{"formula": "Lu2Sr2O5", "sg": "R-3m", "case": "non-spin-polarized", "xc": "DFT (r2SCAN)", "density [g/cm³]": 7.66, "cohesive energy [eV/atom]": 6.36}
{"formula": "Ag5AlS4", "sg": "P21", "xc": "r2SCAN+rVV10", "density [g/cm³]": 5.62, "energy above competing phases [meV/atom]": 28, "cohesive energy [eV/atom]": 3.59}
{"formula": "CoMnGe4", "sg": "I4/m", "xc": "DFT (r2SCAN)", "density [g/cm³]": 7.40, "energy above competing phases [meV/atom]": 163, "cohesive energy [eV/atom]": 3.87, "states at Fermi level [per eV per atom]": 0.23}
{"formula": "Cr3NiO6", "sg": "Ia-3", "xc": "r2SCAN+U", "density [g/cm³]": 5.24, "energy above competing phases [meV/atom]": 62, "states at Fermi level [per eV per atom]": 0.22}
{"formula": "Ti6In3Sc2S16", "sg": "R3m", "xc": "DFT (r2SCAN)", "density [g/cm³]": 3.59, "energy above competing phases [meV/atom]": 44, "cohesive energy [eV/atom]": 4.83}
{"formula": "GaPdAg3O4", "sg": "C2/m", "xc": "DFT (r2SCAN)", "density [g/cm³]": 7.89, "energy above competing phases [meV/atom]": 29, "cohesive energy [eV/atom]": 3.79, "states at Fermi level [per eV per atom]": 0.10}
{"formula": "Ni2Li6KN3", "sg": "P-3m1", "xc": "DFT (r2SCAN)", "density [g/cm³]": 2.67, "cohesive energy [eV/atom]": 3.16, "states at Fermi level [per eV per atom]": 0.137}
{"formula": "AlGa2Fe", "sg": "Pmn21", "xc": "DFT (r2SCAN)", "density [g/cm³]": 5.99, "energy above competing phases [meV/atom]": -5, "cohesive energy [eV/atom]": 3.63}
{"formula": "La2NiMnO6", "sg": "P21/m", "xc": "r2SCAN+U", "density [g/cm³]": 6.91, "energy above competing phases [meV/atom]": 29}
{"formula": "Ti2GeO3", "sg": "Pmc21", "xc": "r2SCAN+U", "density [g/cm³]": 4.55, "energy above competing phases [meV/atom]": 64}
{"formula": "SmAlSF4", "sg": "C2/m", "xc": "r2SCAN+rVV10", "density [g/cm³]": 4.88, "energy above competing phases [meV/atom]": 77}
{"formula": "ZnAgCoMoVSi", "sg": "P1", "xc": "DFT (r2SCAN)", "density [g/cm³]": 8.39, "energy above competing phases [meV/atom]": 105}
{"formula": "BaLa2SnTe2", "sg": "P-3m1", "xc": "DFT (r2SCAN)", "density [g/cm³]": 5.72, "energy above competing phases [meV/atom]": 25, "cohesive energy [eV/atom]": 4.59, "states at Fermi level [per eV per atom]": 0.05}
{"formula": "Bi", "sg": "I41/amd", "xc": "DFT-PBEsol", "density [g/cm³]": 10.80, "energy above competing phases [meV/atom]": 28, "states at Fermi level [per eV per atom]": 0.46, "experiment": "Bi (A7, R-3m): density = 9.8 g/cm³ (293 K)"}
{"formula": "Pb2In2BaSb2", "sg": "R-3m", "xc": "DFT (r2SCAN)", "density [g/cm³]": 6.47, "energy above competing phases [meV/atom]": 70, "cohesive energy [eV/atom]": 2.91, "states at Fermi level [per eV per atom]": 0.03}
{"formula": "Fe2Zn3SiS8", "sg": "Pc", "xc": "DFT (r2SCAN)", "density [g/cm³]": 3.42, "energy above competing phases [meV/atom]": 42, "cohesive energy [eV/atom]": 3.74}
{"formula": "NbAg2O3", "sg": "Pmma", "xc": "DFT (r2SCAN)", "density [g/cm³]": 6.79, "energy above competing phases [meV/atom]": 54, "cohesive energy [eV/atom]": 5.14, "states at Fermi level [per eV per atom]": 0.05}
{"formula": "Fe2ScGe", "sg": "P63/mmc", "xc": "DFT (r2SCAN)", "density [g/cm³]": 5.97, "energy above competing phases [meV/atom]": 313, "cohesive energy [eV/atom]": 4.44, "states at Fermi level [per eV per atom]": 0.87}
{"formula": "Pt2Fe5", "sg": "R-3m", "xc": "DFT (r2SCAN)", "density [g/cm³]": 12.09, "energy above competing phases [meV/atom]": 33, "cohesive energy [eV/atom]": 5.15, "states at Fermi level [per eV per atom]": 0.57}
{"formula": "HgAg2GeTe4", "sg": "I-42m", "xc": "r2SCAN+rVV10", "density [g/cm³]": 6.55, "energy above competing phases [meV/atom]": 12, "cohesive energy [eV/atom]": 2.73, "states at Fermi level [per eV per atom]": 0.02}
{"formula": "MoS3", "sg": "P-1", "xc": "DFT (r2SCAN)", "density [g/cm³]": 3.64, "energy above competing phases [meV/atom]": 4, "cohesive energy [eV/atom]": 4.35}
{"formula": "AlMn3LaN4", "sg": "I41/a", "xc": "DFT (r2SCAN)", "density [g/cm³]": 5.84, "energy above competing phases [meV/atom]": 63, "cohesive energy [eV/atom]": 5.01}
{"formula": "AlMn2NiLi2O8", "sg": "P212121", "xc": "r2SCAN+U", "density [g/cm³]": 4.25, "energy above competing phases [meV/atom]": 9}
{"formula": "SrCuScF6", "sg": "P-1", "xc": "DFT (r2SCAN)", "density [g/cm³]": 4.09, "energy above competing phases [meV/atom]": 89, "cohesive energy [eV/atom]": 5.20}
{"formula": "InVRh2", "sg": "Fm-3m", "xc": "DFT (r2SCAN)", "density [g/cm³]": 10.08, "energy above competing phases [meV/atom]": 73, "cohesive energy [eV/atom]": 4.89, "states at Fermi level [per eV per atom]": 0.67}
{"formula": "ZrCa3O5", "sg": "Pmc21", "case": "non-spin-polarized", "xc": "DFT (r2SCAN)", "density [g/cm³]": 3.96, "cohesive energy [eV/atom]": 6.30}
{"formula": "LaV3SiBi", "sg": "R-3m", "xc": "DFT (r2SCAN)", "density [g/cm³]": 6.93, "energy above competing phases [meV/atom]": 371, "cohesive energy [eV/atom]": 4.56, "states at Fermi level [per eV per atom]": 0.69}
{"formula": "AlGe4", "sg": "Cmcm", "xc": "DFT (r2SCAN)", "density [g/cm³]": 4.80, "energy above competing phases [meV/atom]": 23, "cohesive energy [eV/atom]": 3.80, "states at Fermi level [per eV per atom]": 0.10}
{"formula": "Al5AuSi4", "sg": "I4/mmm", "xc": "DFT (r2SCAN)", "density [g/cm³]": 4.69, "energy above competing phases [meV/atom]": 360, "cohesive energy [eV/atom]": 3.79, "states at Fermi level [per eV per atom]": 0.35}
{"formula": "Hf3InN5", "sg": "C2/m", "xc": "DFT (r2SCAN)", "density [g/cm³]": 10.05, "energy above competing phases [meV/atom]": 25, "cohesive energy [eV/atom]": 6.50}
{"formula": "VTaC2", "sg": "R-3m", "xc": "DFT (r2SCAN)", "density [g/cm³]": 10.49, "energy above competing phases [meV/atom]": 62, "states at Fermi level [per eV per atom]": 0.35}
{"formula": "LaGeO2(PO4)", "sg": "P-1", "xc": "r2SCAN+rVV10", "density [g/cm³]": 5.56, "energy above competing phases [meV/atom]": 81, "cohesive energy [eV/atom]": 6.00}